Computed values

Crystal  Space group  System  experimental value  Functional  Result
tetragonal Sc9Co4Ga2Ge (scandium cobalt gallium germanide)  P4/mmm  -  -  r2SCAN  atomic volume 18 Å³ per atom
orthorhombic AgHg2BS4  Pmn21  phosphorus substituting for sulfur (PS)  -  the study of a defect (r2SCAN, along one configuration coordinate)  defect electron-phonon coupling strength (Huang-Rhys S) 9.3; room-temperature spectral width of the acceptor emission 0.31 eV
suanite (Mg2B2O5)  -  -  density = 2.91 g/cm³ (suanite, calculated from X-ray cell)  r2SCAN  theoretical density 2.91 g/cm3; energy above the convex hull of competing phases -15 meV per atom; atomization energy per atom 6.18 eV per atom
(0001) hexagonal RbGd2H2S2 surface  P63/mmc  -  -  r2SCAN  surface formation energy 0.5 J/m²
K3ZnW2O9  Cmme  -  -  r2SCAN+U  total magnetic moment per atom 0.0 Bohr magnetons per atom
tetragonal Ni-Cu-Zn compound Ni3CuZn4  P4/mmm  -  -  r2SCAN  atomic volume 12 Å³ per atom
triclinic TlCaAl3Si5O16  P-1  -  -  r2SCAN+rVV10  theoretical density 3.35 g/cm3; energy above the convex hull of competing phases 30 meV per atom; atomization energy per atom 6.36 eV per atom
Ti5Fe2Ru8Sn2Si3  I4/mmm  (116) surface  -  r2SCAN+rVV10  surface formation energy 2.8 J/m²
orthorhombic MgZnAlO2(BO3)  Pbam  -  -  HSE06  K_HSE06 186 GPa; shear modulus calculated with the HSE06 hybrid functional 89 GPa; Young's modulus E from the HSE06 hybrid functional 231 GPa
BaLaCuSe3  Pnma  -  -  r2SCAN  total magnetic moment per atom 0.0 Bohr magnetons per atom
Cu3MoAsSe3  Pma2  (110) surface  -  r2SCAN  E_vac − E_VBM 4.4 eV
BiInO3  Pna21  -  -  r2SCAN, without spin-orbit coupling, over all directions  electron band mass 1.22 m_0
monoclinic Li4CoNi2CuSn4  P21/m  -  -  r2SCAN  theoretical band gap Eg 0.0 eV
orthorhombic Ba2TiO3(O2)  P212121  (001)-oriented surface  -  r2SCAN  E_vac − E_VBM 4.0 eV
trigonal Co-Rh-Pt compound CoRhPt  P3m1  -  -  r2SCAN  theoretical density 14.56 g/cm3; energy above the convex hull of competing phases 62 meV per atom; atomization energy per atom 5.31 eV per atom; density of states at the Fermi level 1.02 per eV per atom
rhombohedral Ta3Au2C2 (tantalum gold carbide)  R-3m  -  -  r2SCAN  theoretical density 16.12 g/cm3; atomization energy per atom 7.01 eV per atom; density of states at the Fermi level 0.525 per eV per atom
tetragonal SrWO4 (strontium tungsten oxide)  I41/amd  (110)-oriented surface  -  r2SCAN+rVV10  surface formation energy 0.7 J/m²
Pr3Al3V2O12  Ia-3d  -  -  HSE06  atomic volume 12 Å³ per atom
orthorhombic SrTaO3 (strontium tantalum oxide)  Pnma  (011)-oriented surface  -  r2SCAN  surface formation energy 1.4 J/m²
monoclinic P2O3  P21  -  -  HSE06+D3  total magnetic moment per atom 0.0 Bohr magnetons per atom
monoclinic Ba2Sr3O(O2)4  C2  -  -  HSE06  theoretical band gap Eg 4.4 eV
(210) orthorhombic ordered Cd0.25Zn0.75S surface  Pmn21  -  -  r2SCAN+rVV10  surface formation energy 0.6 J/m²
orthorhombic RbAuTiO3 (rubidium gold titanium oxide)  Imma  -  -  HSE06  total magnetic moment per atom 0.0 Bohr magnetons per atom
cubic Ti-Fe-Ir-Al compound TiFeIrAl  F-43m  -  -  r2SCAN  shear modulus of elasticity 145 GPa; Young's modulus 359 GPa